Ni3AgSn3 [Cm], (010) surface, 8.2 Å film by r2SCAN meta-GGA -> work function 4.46 eV